Computed values

monoclinic HfO2 (space group P21/c), F on O's site next to interstitial H, charge -1, spin 1/2, on the O site with 3 Hf at a mean 2.08 Å, about C1 symmetry, nucleus: Hf with 7 O at 2.05 to 2.22 Å, 4.08 Å from the atom with the most spin | DD-PBE0 on HSE06 geometries (remark: hardly checked against measurements for such a metal; this charge is never the stable one; the orbital term is left out, and may be large; the isotropic part lacks core polarization) | A_iso(¹⁷⁷Hf) 20.9 MHz | dipolar ¹⁷⁷Hf hyperfine coupling constant T (A∥ = a_iso + 2T) -0.85 MHz
HfZrO4 (space group Pc), interstitial O next to interstitial O, polar orthorhombic phase, Hf and Zr in alternate (001) planes, charge -1, spin 1/2, about C1 symmetry, nucleus: Hf with 8 O at 2.03 to 2.31 Å, 4.31 Å from the atom with the most spin | DFT-HSE06 (remark: this charge is never the stable one; the isotropic part lacks core polarization) | A_iso(¹⁷⁷Hf) 9.40 MHz | dipolar ¹⁷⁷Hf hyperfine coupling constant T (A∥ = a_iso + 2T) 3.91 MHz